Simulation summary

* ZrGeHf4O12 (I222): optB88-vdW (remark: doubtful: it includes the strain energy of another functional's geometry) energy of mixing from GeHf2O6 and ZrHf2O6 in the C222 structure -2.120 meV/atom